First-principles data

We ran r2SCAN on r2SCAN+rVV10 geometries on a Cl atom (bonded to O and Zn of the surface) of reacted Cl2 (split into Cl (on Zn) and Cl (on O and Zn)) on bare non-crystalline InGaZnO$_{4}$ (0.86 nm⁻² coverage) (remark: one small patch, and a learned potential made the glass; other products may be lower; less sure, as electrons probably drifted into a level that the hole pulls down) and found that its Bader charge of Cl (with the core hole, counting its charge) is 0.44 e and its adsorbate's gain of Bader electrons with the core hole (which overstates the charge transfer) is 0.67. When lanthanum-doped zinc blende Ga$_{0.75}$Sc$_{0.25}$N, 2.08 at.% on the cation sublattice (fully relaxed, single Ga$_{35}$Sc$_{12}$LaN$_{48}$ SQS) is calculated with PBEsol (remark: not checked against measurements), the energy relative to the wurtzite phase is 54.3 meV per formula unit. We ran transition-state theory on rev-vdW-DF2//r2SCAN+rVV10 on bis(cyclopentadienyl)dimethylhafnium adsorbed on a full inhibitor layer of aniline (bound by aniline + OH* → C6H6N* + H2O; 4.2 per nm²), less one molecule per cell, on amorphous HfO$_{2}$ film surface with an areal OH density of 6.7/nm² (1.19 nm² surface unit cell) (remark: not checked against measurements; one patch of a glass that a learned potential made; with estimated vibrations) and found that its Arrhenius activation energy of molecular desorption (250 °C) is 0.56 eV, its log10 of the rate constant of molecular desorption in s⁻¹ (150 °C) is 11.1 and its log10 of the rate constant of molecular desorption in s⁻¹ (250 °C) is 12.4. When adsorbed N$_{2}$H$_{4}$ on Rh(111) is calculated with rev-vdW-DF2 (remark: this method missed its lab check on binding energies), the harmonic free energy of adsorption at 10 Pa (200 °C) is -0.28 eV, the harmonic free energy of adsorption at 10 Pa (300 °C) is -0.03 eV and the harmonic free energy of adsorption at 10 Pa (400 °C) is 0.22 eV. When an O atom (in C7H6O; bonded to C, and to Si of the surface) of reacted benzaldehyde (turned into C8H9O (with CH3 from the slab, on Si)) on amorphous SiO$_{2}$ surface at a coverage of 4.1 Si-CH$_{3}$ groups per nm² (0.69 nm⁻² coverage) is calculated with PBEsol ΔSCF on r2SCAN+rVV10 geometries (remark: its lab check passed, but had no case like this; one small patch, and a learned potential made the glass; other products may be lower), the core-level O 1s binding energy (from the vacuum level of the adsorbate-free surface, calibrated to one measured line) is 536.89 eV and the core-level O 1s binding-energy shift (relative to the substrate's own line) is -0.42 eV. When the etch step (*Si)SiHF2 + HF(g) + H2O(g) → *SiH + H2O(g) + SiHF3(g) (HF breaking the last Si-Si back bond, with H2O as the proton's relay) on Si(111):H with one H per top Si (surface unit cell of 1.15 nm²) is calculated with HSE06-D3(BJ)//r2SCAN+rVV10 (remark: r2SCAN+rVV10 missed its lab check on barriers), the activation barrier (from the adsorbed state) is 1.08 eV, the transition-state energy (relative to the separated reactants) is 0.31 eV and the reverse barrier (from the adsorbed products) is 1.87 eV. We ran r²SCAN on polar orthorhombic ZrO$_{2}$ (space group Pca2_1) with 3.12% of the cations replaced by Sr and 6.25% by Ta (fully relaxed, single Zr$_{29}$Ta$_{2}$SrO$_{64}$ SQS) (remark: not checked against measurements) and found that its Hill bulk modulus is 195 GPa and its Hill shear modulus is 102 GPa. We ran r2SCAN+rVV10//rev-vdW-DF2 on Al(CH3)2Cl adsorbed on Cu(111) (remark: the same calculation in rev-vdW-DF2 missed its lab check on binding energies) and found that its harmonic free energy of adsorption at 10 Pa (200 °C) is -0.07 eV, its harmonic free energy of adsorption at 10 Pa (300 °C) is 0.18 eV and its harmonic free energy of adsorption at 10 Pa (400 °C) is 0.44 eV. We ran ωB97M-V//ωB97X-D3(BJ) on the gas-phase dissociation RuF2(CO)2 → RuF(CO)2 + F (remark: not checked against measurements; a ground state's spin is unsure) and found that its bond dissociation energy at 0 K is 3.31 eV. We ran scalar-relativistic LDA on a pair of neutral Zr and Ba atoms in vacuum (lowest-lying state found, central collision (b = 0), energy in the centre-of-mass frame) (remark: not checked against measurements) and found that its distance of closest approach (at 1 eV) is 2.077 Å, its distance of closest approach (at 3 eV) is 1.978 Å, its distance of closest approach (at 10 eV) is 1.786 Å, its distance of closest approach (at 30 eV) is 1.546 Å, its distance of closest approach (at 100 eV) is 1.251 Å and its distance of closest approach (at 300 eV) is 0.972 Å. When the dissociation of adsorbed NH$_{3}$ into adsorbed NH$_{2}$ and H on NH-precovered Ir(111) (5.8 NH per nm²) (1.03 nm² surface supercell) is calculated with harmonic transition-state theory on RPBE//rev-vdW-DF2, the log10 of the forward rate constant in s⁻¹ (200 °C) is 2.9, the log10 of the forward rate constant in s⁻¹ (300 °C) is 4.6, the log10 of the forward rate constant in s⁻¹ (400 °C) is 5.8, the log10 of the backward rate constant in s⁻¹ (300 °C, per site at unit coverages) is 8.4 and the log10 of the reaction probability per collision from the gas (300 °C, if the layer doesn't block it) is -11.6. We ran r2SCAN+rVV10//rev-vdW-DF2 on the reaction cyclo[C(CH2CH3)CH2CHCHCHCH]* → PhEt* + H* on Mo(321) (PhEt: ethylbenzene) (remark: not checked against measurements) and found that its reaction energy (each species adsorbed separately) is -0.84 eV. We ran r²SCAN on Pd$_{Si}$ in zincblende Si$_{0.5}$Ge$_{0.5}$ (ordered compound, not a random alloy, M$_{tot}$(q = +1) = 1 μB, M$_{tot}$(q = 0) = 0 μB) (remark: the same atoms are lower as another defect; the spin is unsure; other motions may carry the capture; such barriers missed their lab check, and real ones can be far lower) and found that its Marcus capture barrier (electron capture at charge +1) is 0.69 eV. We ran r2SCAN+rVV10//rev-vdW-DF2 on CH* -> C* + H* on Si-terminated NiSi$_{2}$(111) (remark: not checked against measurements) and found that its reaction energy (each species adsorbed separately) is 1.15 eV. We ran PBEsol on the band of the O-H stretch of hydrogen-bonded OH2 bonded to Al (the 6th highest in wavenumber of 6 such; one mode per cell) on AlN(0001) surface with 75% of the surface Al sites terminated by OH and 25% by H$_{2}$O (1.0 nm² supercell) (remark: the slab has an unscreened polarization field) and found that its harmonic wavenumber is 2232 cm-1. We ran r²SCAN on Li migration by the interstitial mechanism in C in Fd-3m (path: the lowest for long-range travel, charge +1) and found that its migration barrier is 1.90 eV. We ran HSE06 on Lu-doped wurtzite AlN with Lu on 16.7% of cation sites (fully relaxed, single Al$_{40}$Lu$_{8}$N$_{48}$ SQS) (remark: the same calculation in r2SCAN+rVV10 missed its lab check) and found that its electromechanical coupling kt² is 11.4 %. When the etch step (*C)3Si(OH) + HBr(g) → (*C)3SiBr + H2O(g) (HBr replacing OH) on 4H-SiC(0001) with a monolayer of OH (one on each top-layer Si) (0.98 nm² supercell) is calculated with r2SCAN+rVV10 (remark: this method missed its lab check on barriers; a higher saddle may lie on the way; on the hexagonally stacked one of this polytype's two terraces; the saddle covers only a later part of the step; the saddle may be that of another motion), the activation barrier (from the adsorbed state) is 2.54 eV, the transition-state energy (relative to the separated reactants) is 2.23 eV and the overall barrier (largest rise from any state to a later one, desorption included) is 2.54 eV. We ran r²SCAN on a stack of orthorhombic Hf0.5Zr0.5O2(100) on amorphous Al2O3 (interface (2)) (remark: one small model of the interface; the same calculation in HSE06 missed its lab check) and found that its valence band offset (VBM of orthorhombic Hf0.5Zr0.5O2 less that of amorphous Al2O3) is -0.55 eV and its conduction band offset (CBM of amorphous Al2O3 less that of orthorhombic Hf0.5Zr0.5O2) is 0.47 eV. We ran r²SCAN on a free-standing 1.23 nm thick (111) film of CoSi2 in Fm-3m (12 atomic layers, both faces Si-terminated and cut 0.77 Å above the next Co layer, with 8.2 F atoms/nm² adsorbed in an ordered layer on the top face) and found that its relaxed interlayer spacing (layers 1 and 2 from the top) is 0.764 Å, its relaxed interlayer spacing (layers 2 and 3 from the top) is 0.532 Å and its relaxed interlayer spacing (layers 3 and 4 from the top) is 1.695 Å. When gaseous SiH(OSiH3) (name: hydrido(siloxo)silicon) is calculated with ωB97M-V//ωB97X-D3(BJ), the Si 3p share of the orbital emptied by vertical ionization is 47 %, the Si 3s share of the orbital emptied by vertical ionization is 24 %, the H 1s share of the orbital emptied by vertical ionization is 20 %, the O 2p share of the orbital emptied by vertical ionization is 6 % and the root-mean-square radius of the orbital emptied by vertical ionization is 1.6 Å. When the reaction [C5H4N]* + Hf(OtBu)4 → OtBu* + [C5H4N]Hf(OtBu)3* (Hf(OtBu)4 = tetrakis(tert-butoxo)hafnium) at a full inhibitor layer of pyridine (bound by pyridine → C5H4N* + ½ H2; 4.7 per nm²), less one molecule per cell, on clean W(110) surface (cell footprint 1.48 nm², gas pressure set to 10 Pa) is calculated with transition-state theory on optB88-vdW//r2SCAN+rVV10 (remark: not checked against measurements; from a constrained structure, not a true saddle; with estimated vibrations), the log10 of the rate constant of the reaction from the adsorbed state in s⁻¹ (250 °C) is -28.8. When a Zn atom (bonded to 5 O; to 6 O without the defect; 2.62 Å from the defect) at an O vacancy holding one H (charge -1; as H on metal; the missing O was bonded to 1 In and 3 Zn; nearest metals Ga at 1.5 Å, In at 1.8 Å, Zn at 2.5 Å, Zn at 2.6 Å and Zn at 3.3 Å) in amorphous phase of In-Ga-Zn-O with 1:1:4 cation stoichiometry is calculated with LAK on r2SCAN geometries (remark: such values missed their lab check; a learned potential made the glass; metals trap two of the electrons, and in HSE06 such forms are almost never as stable as charge +1), the quadrupole coupling C_Q of ⁶⁷Zn is 19.9 MHz. When an O atom (bonded to 1 H at 0.98 Å, 1 Al at 1.97 Å and 1 In at 2.06 Å; bonded to the added H; 2.0 Å into the amorphous In3GaZn2O8 from the interface) at an O vacancy with added H (charge +3; 2.2 Å into the amorphous In3GaZn2O8 from the interface) in a stack of amorphous Al$_{2}$O$_{3}$ on an amorphous In$_{3}$GaZn$_{2}$O$_{8}$ substrate is calculated with r2SCAN ΔSCF on HSE06 geometries (remark: atoms' shifts narrowly missed their lab check; one small model of the interface; includes a wider rearrangement of the stack; atoms move off their sites; the passivant doesn't stay bonded at the defect), the core-level O 1s binding-energy shift (relative to the same atom without the defect) is 2.72 eV. We ran HSE06 on substitutional F at the O site in a-InGaZnO with In:Ga:Zn = 5:1:6 (O site originally coordinated by two Zn (1.90, 1.93 Å) and one In (2.09 Å), Fermi level at the CBM, referenced to ½F$_{2}$ and ½O$_{2}$) (remark: a learned potential made the glass; not checked against measurements; one site in one model; the ion has left its site, so it's more like an interstitial near a neutral vacancy; includes a lasting rearrangement of the glass) and found that its formation energy (charge -1) is 0.51 eV. We ran HSE06 on r2SCAN geometries on a Zn atom (bonded to 4 O; 2.99 Å from the defect) at interstitial H (charge +1; as a hydroxyl; nearest metals Zn at 2.6 Å, Zn at 2.7 Å, Zn at 2.8 Å, Zn at 3.0 Å and Zn at 3.0 Å) in non-crystalline Ga-Zn oxide of metal composition Ga:Zn = 1:5 (remark: such values missed their lab check; a learned potential made the glass; includes a lasting rearrangement of the glass) and found that its quadrupole coupling C_Q of ⁶⁷Zn is -20.5 MHz. We ran BEEF-vdW on rescaled rev-vdW-DF2 geometries on subsurface interstitial C under the Ru/Si-terminated CsCl-type RuSi(110) surface (C areal density 1.4 nm⁻², energetically preferred site between 2.15 and 4.3 Å deep) (remark: the same calculation in rev-vdW-DF2 missed its lab check on pure metals) and found that its absorption energy (C taken from gaseous CH4 minus 2 H2, negative if exothermic) is 3.51 eV and its energy relative to C on the surface is 1.05 eV. We ran r2SCAN ΔSCF on r2SCAN+rVV10 geometries on a surface Al atom (bonded to 9 Al, and to Mo of the adsorbate; 0.3 Å below the adsorbate-free surface's top heavy atom) beside the adsorbed product of the step MoF6 → MoF5* + F* on clean Al(111) surface (0.91 nm⁻² coverage) (remark: its lab check passed, but had no case like this; the product may have lower forms) and found that its core-level Al 2p3/2 binding energy (from the Fermi level, calibrated to one measured line) is 72.12 eV, its core-level Al 2p3/2 binding-energy shift (relative to the substrate's own line) is -0.53 eV, its initial-state part of the Al 2p3/2 shift (relative to the substrate's own line) is -0.59 eV and its final-state (screening) part of the Al 2p3/2 shift (relative to the substrate's own line) is 0.06 eV. When the reaction [C5H7O2]* + Mo(NMe2)4 → NMe2* + [C5H7O2]Mo(NMe2)3 (Mo(NMe2)4 = tetrakis(dimethylamido)molybdenum) at a full inhibitor layer of acetylacetone (enol) (bound by Hacac + NH2* → C5H7O2* + NH3; 3.4 per nm²), less one molecule per cell, on a-Si$_{3}$N$_{4}$ with 4.3 NH$_{2}$/nm² and 4.3 NH/nm² (cell footprint 1.16 nm², gas pressure set to 10 Pa) is calculated with transition-state theory on rev-vdW-DF2//r2SCAN+rVV10 (remark: not checked against measurements; from a constrained structure, not a true saddle; its edge-sharing tetrahedra may be unusually reactive; one patch of a glass that a learned potential made; the final products' energy is unknown; the slab has a lower form; with estimated vibrations), the log10 of the net rate per site in s⁻¹, ignoring competing reactions (150 °C) is -40.7, the log10 of the net rate per site in s⁻¹, ignoring competing reactions (250 °C) is -33.5 and the log10 of the net rate per site in s⁻¹, ignoring competing reactions (350 °C) is -28.5. When the splitting of surface-bound NH into adsorbed hydrogen and nitrogen atoms on Al/Ni-terminated NiAl(110) is calculated with RPBE//rev-vdW-DF2, the activation barrier from the adsorbed reactant is 1.83 eV. We ran optB88-vdW//r2SCAN+rVV10 on the reaction [C6H17N2Si]* + HfCpCl3 → Cl* + [C6H17N2Si]Hf(C5H5)Cl2* (HfCpCl3 = trichloro(cyclopentadienyl)hafnium) at a full inhibitor layer of bis(dimethylamino)dimethylsilane (bound by SiMe2(NMe2)2 → SiC6H17N2* + ½ H2; 1.9 per nm²) on clean Ru(0001) surface (1.57 nm² surface unit cell) (remark: not checked against measurements) and found that its reaction energy (from the separated reactants to the adsorbed products) is -0.51 eV. We ran ωB97M-V//ωB97X-D3(BJ) on anion dissociation (C$_{2}$F⁻ → C2 + F⁻, gas phase) (parent molecule: fluoroethynyl radical) (remark: not checked against measurements; unsure, as CCSD(T) disagrees) and found that its dissociation energy at 0 K is 4.84 eV.